TiPd4Al3 [R-3m] by r²SCAN+SOC (remark: doubtful: it includes the strain energy of another functional's geometry) → E_f -0.82 eV/atom
Sr2AgPdAu8 [P-6m2] by BEEF-vdW (remark: doubtful: it includes the strain energy of another functional's geometry) → E_f -0.42 eV/atom